Computed values

crystal, symmetry, case, method, result
TaCoIr2, I-4m2, -, HSE12s, lowest optical phonon at the zone centre (negative if imaginary) 97.82 cm⁻¹
WO3, Pbcn, "+1% uniaxial strain along [100], other dimensions held", GGA-PBEsol, lowest optical phonon at the zone centre (negative if imaginary) 33.26 cm⁻¹
Cu4AuSb, "F-43m, #216", -, PET-OMat-S (machine-learned potential), lowest optical phonon at the zone centre (negative if imaginary) 36.72 cm⁻¹
Al3NP2, "P3m1, #156", biaxially strained by -3% in the (0001) plane, GGA-PBEsol, lowest optical phonon at the zone centre (negative if imaginary) 79.97 cm⁻¹
NSe, C2/c, at 2 GPa, r2SCAN+D3(BJ), lowest optical phonon at the zone centre (negative if imaginary) 39.98 cm⁻¹
AgLa5, "P4/mmm, #123", biaxially strained by +2% in the (110) plane, r²SCAN, lowest optical phonon at the zone centre (negative if imaginary) 36.41 cm⁻¹
Ni3Co, "R-3m, #166", biaxially strained by +2.4% in the (0001) plane, r²SCAN, lowest optical phonon at the zone centre (negative if imaginary) 104.5 cm⁻¹
HgGeS, "P3m1, #156", biaxially strained by -2.4% in the (0001) plane, rVV10, lowest optical phonon at the zone centre (negative if imaginary) 19.85 cm⁻¹
Cu3Rh2, "I4/mmm, #139", under an applied pressure of 8 GPa, r²SCAN, lowest optical phonon at the zone centre (negative if imaginary) 106.4 cm⁻¹
InHfMg2, "P4/mmm, #123", -, SOGGA11, lowest optical phonon at the zone centre (negative if imaginary) 107.0 cm⁻¹
ZnAg2SiO4, "Pc, #7", biaxially strained by +1.5% in the (001) plane, HSE, lowest optical phonon at the zone centre (negative if imaginary) 44.95 cm⁻¹
ilmenite-type MnNaCl3, -, biaxially strained by +3% in the (11-20) plane, GGA-PBEsol, lowest optical phonon at the zone centre (negative if imaginary) 78.46 cm⁻¹
Be3HgTe4, P-43m, +1.5% biaxial strain in the (110) plane, r²SCAN, lowest optical phonon at the zone centre (negative if imaginary) 51.65 cm⁻¹
Y2MgSiO6, "I4/m, #87", at the lattice parameters of MgLa2SiO6, GGA-PBEsol, lowest optical phonon at the zone centre (negative if imaginary) -182.3 cm⁻¹; mean electronic relative permittivity 4.391; long-wavelength refractive index (mean over directions) 2.095; birefringence (extraordinary less ordinary index) 0.110
B1 ZnO, -, under +3.6% shear between [110] and [001], GGA-PBEsol, lowest optical phonon at the zone centre (negative if imaginary) 231.9 cm⁻¹
ordered Sn0.5Ge0.5O2, "Pmmm, #47", -, HSE, lowest optical phonon at the zone centre (negative if imaginary) 90.01 cm⁻¹
ordered Cd0.8Hg0.2Se0.4Te0.6, "Imm2, #44", -, PET-OMat-S (machine-learned potential), lowest optical phonon at the zone centre (negative if imaginary) 23.54 cm⁻¹
RuHf2N3, "Immm, #71", -, PET-OMAD-S (machine-learned potential), lowest optical phonon at the zone centre (negative if imaginary) -102.3 cm⁻¹
MgHgS2, P-4m2, -, r²SCAN, lowest optical phonon at the zone centre (negative if imaginary) 51.74 cm⁻¹; mean lattice thermal conductivity at 300 K 2.796 W/(m K); lattice thermal conductivity across the c axis at 300 K 3.436 W/(m K); lattice thermal conductivity along the c axis at 300 K 1.515 W/(m K); mean lattice thermal conductivity at 300 K with a single isotope of each element 2.837 W/(m K)
SnCdPb3S5, "R3m, #160", -, r²SCAN, lowest optical phonon at the zone centre (negative if imaginary) 25.84 cm⁻¹
Cu2ThK2S4, "C2/m, #12", under an applied pressure of 6 GPa, PET-OMat-S+D3(BJ) (machine-learned potential), lowest optical phonon at the zone centre (negative if imaginary) 84.91 cm⁻¹
AlCuPdRh, "F-43m, #216", -, PET-MAD-S 1.6 (machine-learned potential), lowest optical phonon at the zone centre (negative if imaginary) 174.3 cm⁻¹
Ti2Ni, I4/mmm, +1.2% biaxial strain in the (001) plane, LDA, lowest optical phonon at the zone centre (negative if imaginary) 175.8 cm⁻¹
BaCuAlSi2, I-4m2, -0.8% uniaxial strain along [001], r²SCAN, lowest optical phonon at the zone centre (negative if imaginary) 38.73 cm⁻¹